Calculated properties

compound & space group & method & remark & enthalpy of mixing ΔH_mix from the C2/m end members In2Si2O7 and In2Ge2O7 [meV/atom] \\
\hline
In2SiGeO7 & Cm, monoclinic & SCAN & doubtful: it includes the strain energy of another functional's geometry & 4.403 \\